Calculated properties

GGA-PBE gives Cu3Au-type PtNi3 a net spin moment of 0.6 μB/atom. Experimentally, it has a saturation moment per atom of 0.38 μB (Cu3Au type (L1_2), ordered, annealed, ordered; extrapolated to 0 K).
r²SCAN predicts that KLiMnF4 in P6_3 has a net spin moment of 0.7 μB/atom.